DFT results

formula & space group & case & method & remark & result \\
\hline
In4PAs3 & Pmm2 & (001)-plane biaxial strain: +2.4% & DFT-PBEsol & - & strain energy Es 6.708 meV/atom; average in-plane stress (tensile positive) 1.646 GPa \\
HgBe3S2Se2 & Pmm2 & -1% biaxial strain in the (010) plane & DFT-r2SCAN & - & strain energy Es 1.991 meV/atom; average in-plane stress (tensile positive) -1.688 GPa \\
sodium metaniobate & R3c & (0001)-plane biaxial strain: +0.8% & PET-OMat-S (machine-learned potential) & - & strain energy Es 1.108 meV/atom; average in-plane stress (tensile positive) 1.694 GPa \\
SnSiGe2 & I-42d & -3% biaxial strain in the (001) plane & DFT-PBEsol & - & strain energy Es 17.30 meV/atom; average in-plane stress (tensile positive) -3.839 GPa \\
InTe & P63/mmc & -1.2% biaxial strain in the (0001) plane & PBE+D3(BJ) & - & strain energy Es 2.210 meV/atom; average in-plane stress (tensile positive) -0.761 GPa \\
WMoS2Te2 & P-6m2 & +5.4% shear, axes [11-20] and [1-100] & rev-vdW-DF2 & - & strain energy Es 10.36 meV/atom; stress in shear 3.356 GPa \\
Al2PAs & Pmn21 & +1.6% biaxial strain in the (001) plane & GFN1-xTB (tight binding) & - & strain energy Es 4.881 meV/atom; average in-plane stress (tensile positive) 2.218 GPa \\
In2GaAlO6 & P-6m2 & +3% shear, axes [0001] and [11-20] & MACE-MPA-0 (machine-learned potential) & - & strain energy Es 3.252 meV/atom; stress in shear 2.987 GPa \\
CaMgZn4As4 & P2/m & +2.25% shear, axes [100] and [010] & PET-MAD-S 1.6+D3(BJ) (machine-learned potential) & - & strain energy Es 0.724 meV/atom; stress in shear 0.521 GPa \\
Ta3W4 & R3 & +4.5% shear, axes [1-100] and [11-20] & PET-MAD-S 1.6 (machine-learned potential) & - & strain energy Es 9.063 meV/atom; stress in shear 3.961 GPa \\
PbCdSeTe & R3m & +3% uniaxial strain along [11-20] & DFT-r2SCAN & - & strain energy Es 3.764 meV/atom; longitudinal stress in uniaxial tension (+) or compression (−) 1.424 GPa \\
thortveitite-type In2Ge2O7 & C2/m & +3% biaxial strain in the (001) plane, other dimensions held & DFT-PBEsol & doubtful & strain energy Es 20.53 meV/atom \\